Simulation summary

EAM (force field) gives AgAl7 [Cmmm] a bulk modulus of 88 GPa. SevenNet-l3i5 (machine-learned potential) predicts that rhombohedral BaMgCu2 [R3m, no. 160] has a bulk modulus of 37 GPa.